Simulation summary

PBE run on Zr-Mn compound Zr2Mn [No. 140] finished: magnetic moment per atom = 0.0 μB per atom